Calculated properties

crystal  system  method  remark  isotropic hyperfine coupling constant of ¹⁷⁷Hf [MHz]  dipolar ¹⁷⁷Hf hyperfine coupling constant T (A∥ = a_iso + 2T) [MHz]
monoclinic hafnium oxide  Ta-Lu pair (Ta_Hf–Lu_Hf), charge -1, spin 1/2, about C1 symmetry, nucleus: Hf with 7 O at 2.04 to 2.24 Å, 3.41 Å from the atom with the most spin  DD-PBE0 on HSE06 geometries  hardly checked against measurements for such a metal; the isotropic part lacks core polarization  21.3  -0.39